compound  symmetry  method  heat of formation [eV per atom]
AgIn2AsTe2  Cc, no. 9  r²SCAN+rVV10  -0.31
Zr8ON2  C2/m, no. 12  r²SCAN  -1.30
CaMg2Ga2Sn2  Immm  r²SCAN  -0.35
Cu3GaS4  I-42m, no. 121  HSE  -0.41
pyrochlore indium digermanate  -  r²SCANh  -1.85
ZrPtSn  F-43m  optB86b-vdW  -1.02
RbNaCd3O4  Cm  r²SCAN  -1.28
In4SeS3  Pmn21  r²SCAN+rVV10  -0.55